Calculated properties

KCNSe(010) surface in No. 57, 10.0-Å-thick slab; HSE06@PBE; valence band maximum below the vacuum level 6.22 eV
InGaTe2 in I4/mcm, (101) surface, 10.4 Å film; HISS; valence band maximum below the vacuum level 4.53 eV
CaAuP(11-20) surface in No. 194, 6.3-Å-thick slab; r²SCAN; valence band maximum below the vacuum level 4.34 eV
MgPb2I6 in No. 12, 2D form, layer number N = 1; HSE06+D3; valence band maximum below the vacuum level 6.68 eV